Simulation summary

Q: What does HSE06 on r2SCAN+rVV10 geometries give for polar orthorhombic (Pca21) HfO2 with Y on 6.25% of the cation sites and compensating vacancies on 1.56% of the O sites (clamped to the polar phase's (001) plane at 0% biaxial strain, in its own lowest orientation, one quasi-random Hf30Y2O63 cell) (remark: not checked against measurements)?
A: The highest filled level relative to the polar Pca21 film's (aligned at the anions) is 0.00 eV and the lowest empty level relative to the polar Pca21 film's (aligned at the anions) is 0.00 eV.

Task: estimate the HSE06 on r2SCAN+rVV10 geometries result for O-deficient antipolar orthorhombic (Pbca) Hf0.5Zr0.5O2 with 3.12% of the O sites vacant, uncompensated (film constrained in plane to the (001) net of the polar phase, biaxially strained by -2%, own lowest-energy orientation, alloy modeled by one Hf16Zr16O62 SQS) (remark: not checked against measurements).
Answer: highest filled level relative to the polar Pca21 film's (aligned at the anions) -0.03 eV and lowest empty level relative to the polar Pca21 film's (aligned at the anions) -0.08 eV